compound; case; theory; remark; result
hydroxylated monoclinic HfO2(-111) surface with 2.3 terminal and 2.3 bridging OH groups per nm²; "reaction O-H* + MoO2Cl2 → O-MoO2Cl* + HCl at a full inhibitor layer of (dimethylamino)trimethylsilane (bound by SiMe3(NMe2) + H* → SiC3H9* + C2H7N; 3.1 per nm²), cell footprint 1.31 nm²"; HSE06-D3(BJ)//r2SCAN+rVV10; "not checked against measurements; from a constrained structure, not a true saddle; the products lie above the transition state"; "energy of the transition state with respect to the separated reactants 1.04 eV; ΔE_TS = E_TS(with inhibitor) − E_TS(without inhibitor), best site on each surface 3.03 eV"
amorphous InGaZnO4 with 6.9 OH per nm²; "reaction Ru(dmbd)(CO)3 → RuC9H10O3* (in which its C bonds to the surface's O; Ru(dmbd)(CO)3 = tricarbonyl(2,3-dimethylbutadiene)ruthenium), 1.16 nm² cell"; HSE06-D3(BJ)//r2SCAN+rVV10; "r2SCAN+rVV10 missed its lab check on barriers; one patch of a glass that a learned potential made; the slab has a lower form"; "E_TS − E_IS, with the adsorbed state as initial state (IS) 0.99 eV; energy of the transition state with respect to the separated reactants 0.03 eV"
bare tungsten(110); "reaction [C6H5N]H* + AlMe2(OiPr) → [C6H5N]AlMe(OiPr)* + CH4 (AlMe2(OiPr) = isopropoxodimethylaluminium) at a full inhibitor layer of aniline (bound by aniline → C6H6N* + ½ H2; 2.7 per nm²), cell footprint 1.48 nm²"; r2SCAN+rVV10; not checked against measurements; "energy of the transition state with respect to the separated reactants -0.07 eV; E_TS − E_IS, with the adsorbed state as initial state (IS) 1.29 eV; reaction energy with the products still adsorbed, referenced to the separated reactants -1.45 eV; ΔE, separated reactants → separated products -1.25 eV"
Si(100)-(2×1), with one OH and one H on each dimer, and every OH on the same side of the row; reaction O-H* + Hf(MeCp)2Me(OMe) → O-Hf(MeCp)2(OMe)* + CH4 (Hf(MeCp)2Me(OMe) = methoxo(methyl)bis(methylcyclopentadienyl)hafnium), 1.18 nm² cell; HSE06-D3(BJ)//r2SCAN+rVV10; not checked against measurements; "reaction energy with the products still adsorbed, referenced to the separated reactants -2.87 eV; ΔE, separated reactants → separated products -2.68 eV; byproduct desorption energy, E_des 0.19 eV"
bare ruthenium(0001); "bis(ethylcyclopentadienyl)ruthenium adsorbed on a full inhibitor layer of benzoic acid (bound by PhCOOH → C7H5O2* + ½ H2; 1.9 per nm²), less one molecule per cell,, cell footprint 1.57 nm²"; transition-state theory on rev-vdW-DF2//r2SCAN+rVV10; "not checked against measurements; the inhibitors move aside, over an unknown barrier; with estimated vibrations"; "Arrhenius activation energy of molecular desorption at 250 °C 2.38 eV; common logarithm of k_des in s⁻¹ for the molecularly adsorbed species leaving intact at 150 °C -9.9; common logarithm of k_des in s⁻¹ for the molecularly adsorbed species leaving intact at 250 °C -4.5; common logarithm of k_des in s⁻¹ for the molecularly adsorbed species leaving intact at 350 °C -0.8"
amorphous Al2O3 with 7.2 OH per nm²; reaction O-H* + Ru(acac)2(CO)2 → O-Ru(acac)(CO)2* + Hacac (Ru(acac)2(CO)2 = bis(acetylacetonato)dicarbonylruthenium), 2.22 nm² cell, gas at 10 Pa; transition-state theory on ωB97M-V//r2SCAN+rVV10; "r2SCAN+rVV10 missed its lab check on sticking probabilities; one patch of a glass that a learned potential made; the slab has a lower form"; "log10(net TOF / s⁻¹) at 150 °C, without competing reactions -10.1; log10(net TOF / s⁻¹) at 250 °C, without competing reactions -7.4; log10(net TOF / s⁻¹) at 350 °C, without competing reactions -6.1; log10(net TOF / s⁻¹) at 450 °C, without competing reactions -5.3"
hydroxylated rutile SnO2(110), with 4.7 terminal OH and 4.7 bridging OH per nm²; "bis(ethylcyclopentadienyl)ruthenium adsorbed on a full inhibitor layer of (dimethylamino)trimethylsilane (bound by SiMe3(NMe2) + H* → SiC3H9* + C2H7N; 2.3 per nm²), less one molecule per cell,, 10 Pa gas pressure, 1.29 nm² cell"; transition-state theory on r2SCAN+rVV10; "not checked against measurements; sensitive to the slab's thickness; with estimated vibrations"; lg θ_eq for molecular adsorption at 250 °C, with no reactions considered -5.7
bare copper(100); "MoCl5 adsorbed on a full inhibitor layer of aniline (bound by aniline → C6H6N* + ½ H2; 3.9 per nm²), less one molecule per cell,, cell footprint 1.01 nm²"; optB88-vdW//r2SCAN+rVV10; "not checked against measurements; the inhibitors move aside, over an unknown barrier"; molecular adsorption energy, E(surface + molecule) − E(surface) − E(molecule) -3.21 eV
bare TiN(100); "reaction [C4H9S]* + TiBr4 → Br* + [C4H9S]TiBr3 at a full inhibitor layer of butanethiol (bound by BuSH → C4H9S* + ½ H2; 5.6 per nm²), less one molecule per cell,, 1.78 nm² cell"; r2SCAN+rVV10; "not checked against measurements; other bonds change too; the reference layer relaxed to a lower form"; ΔE, separated reactants → separated products 0.90 eV
bare cubic TaN(100), distorted; "reaction [C2H3O2]* + HfCl4 → Cl* + [C2H3O2]HfCl3* at a full inhibitor layer of acetic acid (bound by AcOH → C2H3O2* + ½ H2; 5.2 per nm²), 1.54 nm² cell, gas at 10 Pa"; transition-state theory on optB88-vdW//r2SCAN+rVV10; "not checked against measurements; its electronic state is in doubt; the ideal slab's distortion is peculiar to this cell; with estimated vibrations"; "k_B T² d ln k/dT for the reaction from the adsorbed state at 250 °C 0.92 eV; decadic logarithm of the rate coefficient in s⁻¹ for reaction out of the adsorbed state at 250 °C 2.8; log10(forward TOF / s⁻¹) at 250 °C, without the back reaction -6.4"
disordered RuO2 layer on Ru(0001), with 3.8 OH per nm² (a model of ruthenium's native oxide); reaction O-H* + Ti(NMe2)4 → O-Ti(NMe2)3* + HNMe2 (Ti(NMe2)4 = tetrakis(dimethylamido)titanium), 1.57 nm² cell; r2SCAN+rVV10; "this method missed its lab check on barriers; a structure isn't fully relaxed; one patch of a glass that a learned potential made"; energy of the transition state with respect to the separated reactants -2.97 eV
hydroxylated monoclinic ZrO2(-111), with 4.5 bridging OH per nm², carrying the product of Mo(C6H6)2 → Mo(C6H6)* + C6H6; H2 adsorbed, cell footprint 1.33 nm²; r2SCAN+rVV10; "not checked against measurements; the precursor's own reaction is doubtful"; molecular adsorption energy, E(surface + molecule) − E(surface) − E(molecule) -0.11 eV
a-SiO2 with a surface OH coverage of 4.1 per nm²; "reaction [C6H5O]* + MoO2Cl2 → Cl* + [C6H5O]MoO2Cl at a full inhibitor layer of phenol (bound by phenol + OH* → C6H5O* + H2O; 4.1 per nm²), less one molecule per cell,, 10 Pa gas pressure, 1.45 nm² cell"; transition-state theory on ωB97M-V//r2SCAN+rVV10; "not checked against measurements; one patch of a glass that a learned potential made; the slab has a lower form; with estimated vibrations"; "log10(net TOF / s⁻¹) at 250 °C, without competing reactions -13.1; log10(net TOF / s⁻¹) at 400 °C, without competing reactions -10.4; log10(net TOF / s⁻¹) at 550 °C, without competing reactions -8.6"
a-MoO3 surface (4.1 OH nm⁻²) representing the native oxide of molybdenum; reaction O-H* + Mo(PhEt)2 → O-Mo(PhEt)(PhEt·H)* (Mo(PhEt)2 = bis(ethylbenzene)molybdenum), cell footprint 1.46 nm²; optB88-vdW//r2SCAN+rVV10; "not checked against measurements; one patch of a glass that a learned potential made; other bonds change too"; reaction energy with the products still adsorbed, referenced to the separated reactants -1.74 eV
bare Ru(0001) versus amorphous Si3N4 with 4.3 NH2 and 4.3 NH per nm²; initial uptake of bis(2,4-dimethylpentadienyl)ruthenium with no inhibitor, precursor at 10 Pa; transition-state theory on rev-vdW-DF2//r2SCAN+rVV10 (no better than guessing on published processes); "this method missed its lab check on sticking probabilities; first steps on ideal surfaces, not a film's selectivity; one patch of a glass that a learned potential made; the slab has a lower form; this approach missed its lab check on selectivity; uptake on Ru(0001) may be too high; uptake on Si3N4 may be too high"; "decadic logarithm of the uptake rate ratio r(Ru(0001))/r(Si3N4) at 150 °C 10.6; decadic logarithm of the uptake rate ratio r(Ru(0001))/r(Si3N4) at 250 °C 9.7; decadic logarithm of the uptake rate ratio r(Ru(0001))/r(Si3N4) at 350 °C 9.1"
amorphous WO3 with 4.1 OH per nm² (a model of tungsten's native oxide), carrying the product of O-H* + MoCp2H2 → O-MoH2(C5H5)* + CpH; reaction MoH2(C5H5)* + H2 → MoH3(C5H5)* + H* (with that H on an atom that held the fragment), cell footprint 1.46 nm²; r2SCAN+rVV10; "not checked against measurements; a higher saddle may lie on the way; an unconfirmed saddle; one patch of a glass that a learned potential made"; "E_TS − E_IS, with the adsorbed state as initial state (IS) 0.77 eV; energy of the transition state with respect to the separated reactants 0.66 eV"
Si0.5Ge0.5(100), with OH on each dimer's Si and H on its Ge, on alternate sides of the row; reaction MoO2Cl2 → MoOCl2(H)* + O* (in which the surface's Si-Ge bond parts, with what it took from the surface in brackets, with further changes of bonds), 1.22 nm² cell; HSE06-D3(BJ)//r2SCAN+rVV10 with a ωB97M-V cluster correction; "r2SCAN+rVV10 missed its lab check on barriers; one random arrangement of the alloy"; energy of the transition state with respect to the separated reactants 0.32 eV
(0001) face of beta-Si3N4 with a mixed termination of 6.0 Cl and 6.0 NH per square nanometre; tetrakis(dimethylamido)hafnium adsorbed, cell footprint 1.50 nm²; r2SCAN+rVV10; -; "nearest-neighbor distance from the molecule's H to surface Cl 2.81 angstrom; net molecular charge in the adsorbed state (Bader partitioning) 0.01 e"
amorphous TiO2 with 4.1 OH per nm², carrying the product of O-H* + MoOCl4 → O-MoOCl3* + HCl; reaction MoOCl3* + H2 → MoHOCl2* + HCl, 1.46 nm² cell, gas at 10 Pa; transition-state theory on HSE06-D3(BJ)//r2SCAN+rVV10; "not checked against measurements; one patch of a glass that a learned potential made; with estimated vibrations"; "activation energy from the local Arrhenius slope for gaseous product desorption at 250 °C 0.32 eV; log10 of the desorption rate constant of the gaseous product in s⁻¹ at 250 °C 11.0"
OH-functionalized 4H-SiC(0001) with one group on each top-layer Si atom; reaction O-H* + HfCp(NMe2)3 → O-Hf(NMe2)3* + CpH (HfCp(NMe2)3 = (cyclopentadienyl)tris(dimethylamido)hafnium), cell footprint 0.98 nm²; r2SCAN+rVV10; "this method missed its lab check on barriers; on the hexagonally stacked one of this polytype's two terraces; the saddle may be that of another motion"; "E_TS − E_IS, with the adsorbed state as initial state (IS) 1.96 eV; energy of the transition state with respect to the separated reactants 1.19 eV"
AlN(0001), with NH2 on three in four of the top Al atoms and NH3 on the rest, carrying the product of Mo(cht)(CO)3 → Mo(cht)(CO)2* + CO; reaction Mo(cht)(CO)2* + H2 → Mo(cht)(CO)(H2)* + CO, cell footprint 1.00 nm²; r2SCAN+rVV10; the polar slab has an unscreened field; final-state (FS) bond length of the new Mo–H bond 1.82 angstrom
hydroxylated hexagonal La2O3(0001), with 10.0 OH per nm²; MoO2Cl2 adsorbed, 1.20 nm² cell, gas at 10 Pa; transition-state theory on ωB97M-V//r2SCAN+rVV10; "not checked against measurements; includes a surface proton's move; the slab has a lower form; the surface has many forms, and lower ones may exist"; lg θ_eq for molecular adsorption at 250 °C, with no reactions considered 0.0
dimerized Ge(100)-(2×1) surface saturated with one H atom per dimer atom; reaction Ge-H* + B2H6 → Ge-B2H5* + H2, 10 Pa gas pressure, 1.28 nm² cell; transition-state theory on r2SCAN+rVV10; "this method missed its lab check on sticking probabilities; a higher saddle may lie on the way; other bonds change too; the saddle may be that of another motion"; "k_B T² d ln k/dT for the reaction from the adsorbed state at 250 °C 1.24 eV; log10 A (s⁻¹), reaction from the adsorbed state, 250 °C 11.7; decadic logarithm of the rate coefficient in s⁻¹ for reaction out of the adsorbed state at 250 °C -0.2; log10 of the reverse rate constant in s⁻¹ at 250 °C -1.6; log10 of the reaction probability per impingement at T = 250 °C -13.7"
Cu2O(100) with 5.6 bridging OH per nm² (a model of copper's native oxide); "reaction [C2H3O2]* + HfCl4 → Cl* + [C2H3O2]HfCl3* at a full inhibitor layer of acetic acid (bound by AcOH + OH* → C2H3O2* + H2O; 5.6 per nm²), 1.43 nm² cell, gas at 10 Pa"; transition-state theory on r2SCAN+rVV10; "not checked against measurements; from a constrained structure, not a true saddle; in the adsorbed product the ligand only bridges to the surface; the product can fall back, so it assumes a further step that takes 1 s; the top lies beyond the product, and no barrier on the way was located; with estimated vibrations"; log10(net TOF / s⁻¹) at 150 °C, without competing reactions -4.7
bare molybdenum(110); reaction CoCp2 → Co(C5H5)* + C5H5* (CoCp2 = bis(cyclopentadienyl)cobalt), cell footprint 1.12 nm²; r2SCAN+rVV10; "this method missed its lab check on barriers; from a constrained structure, not a true saddle"; energy of the transition state with respect to the separated reactants -2.86 eV
bare iridium(111); reaction MoF6 → MoF5* + F*, cell footprint 1.02 nm²; rev-vdW-DF2//r2SCAN+rVV10; "r2SCAN+rVV10 missed its lab check on barriers; a higher saddle may lie on the way; the saddle may be that of another motion"; energy of the transition state with respect to the separated reactants -0.10 eV
bare cobalt(0001); "reaction C2H3O2* + H2O → AcOH + OH* at a full inhibitor layer of acetic acid (bound by AcOH → C2H3O2* + ½ H2; 6.8 per nm²), cell footprint 1.47 nm²"; r2SCAN+rVV10; "this method missed its lab check on layers' densities and losses; other bonds change too"; ΔE, separated reactants → separated products 0.43 eV